* BiScF6 (R-3): DFT (r2SCAN) (remark: doubtful) formation energy -3.38 eV per atom
* TaPd2Ga (P4/mmm): DFT (PBEsol) formation energy -0.47 eV per atom
* BaZnCu (P-6m2, no. 187): vdW-DF2 formation energy -0.38 eV per atom
* Pd2Si (R-3m, no. 166): MACE-MPA-0 (machine-learned potential) formation energy -0.60 eV per atom; vs experiment: Pd2Si (P-62m): formation enthalpy -240 kJ/mol (298 K)
* Ti2Nb2CN3 (P4mm): PET-OMAD-S (machine-learned potential) formation energy -1.41 eV per atom
* BiSbS3 (Pmn21): PET-OMAD-S+D3(BJ) (machine-learned potential) formation energy -0.48 eV per atom
* MgCdZn2S4 (Cm): optPBE-vdW formation energy -1.05 eV per atom
* HfV2S3Se3 (P3m1, no. 156): HSE06+D3(BJ) (remark: doubtful: it includes the strain energy of another functional's geometry) formation energy -1.16 eV per atom
* Hf3TiSe5Te3 (P3m1): rVV10 formation energy -1.03 eV per atom
* ordered Sr0.25Ca0.75S (P4/mmm, no. 123): revTPSS (remark: doubtful: it includes the strain energy of another functional's geometry) formation energy -2.26 eV per atom
* Ti2NAs (R3m, no. 160): DFT-LDA formation energy -1.56 eV per atom
* TiHfSSe3 (P3m1, no. 156): BEEF-vdW formation energy -1.28 eV per atom
* KNaCdS2 (P2/c, no. 13): DFT (r2SCAN) formation energy -1.02 eV per atom
* CsRbCa2Sb2 (P4mm, no. 99): hybrid DFT (HSE06) formation energy -0.92 eV per atom
* BeCd3Te4 (I-42m, no. 121): DFT (PBEsol) formation energy -0.36 eV per atom
* TmLa2O4I (P4/mmm): DFT (r2SCAN) formation energy -3.38 eV per atom
* Sc3BiSe4Te2 (Cm, no. 8): vdW-DF2 formation energy -1.24 eV per atom
* ordered Mg0.5Hg0.5Te (Pmn21, no. 31): rSCAN formation energy -0.61 eV per atom
* Ag2CdGeS2TeSe (P1, no. 1): AM05 (remark: doubtful: it includes the strain energy of another functional's geometry) formation energy -0.22 eV per atom
* AgInGeTe2S2 (C2, no. 5): PBEsol+D3 formation energy -0.28 eV per atom
* NbVMoO8 (Cm): hybrid DFT (HSE06) formation energy -2.28 eV per atom
* HfZrTa2N4 (Pmm2, no. 25): DFT (PBEsol) formation energy -1.56 eV per atom
* AuCd2AlSe4 (I-42m, no. 121): r²SCAN+D3(BJ) formation energy -0.64 eV per atom
* Zr3SeS (Cmcm, no. 63): r²SCAN+rVV10 formation energy -1.35 eV per atom
* Mg2Zn2SeTe3 (Cm, no. 8): DFT-LDA (remark: doubtful: it includes the strain energy of another functional's geometry) formation energy -0.66 eV per atom
* CuLa2N2 (I4/mmm): WC (remark: doubtful: it includes the strain energy of another functional's geometry) formation energy -1.25 eV per atom
* HfCoNiSi3 (R3m, no. 160): hybrid DFT (HSE06) formation energy -0.43 eV per atom
* Li2CuAs (P63/mmc, no. 194): DFT (r2SCAN) formation energy -0.59 eV per atom
* RbLaIn2I6 (R3, no. 146): r²SCAN+SOC formation energy -1.37 eV per atom
* CaZnCu (P4/nmm, no. 129): r²SCAN+rVV10 (remark: doubtful: it includes the strain energy of another functional's geometry) formation energy -0.15 eV per atom
* AlZn2SbSO5 (P1, no. 1): DFT (r2SCAN) formation energy -1.68 eV per atom
* Zr3SSe3Te2 (P3m1, no. 156): BEEF-vdW formation energy -1.22 eV per atom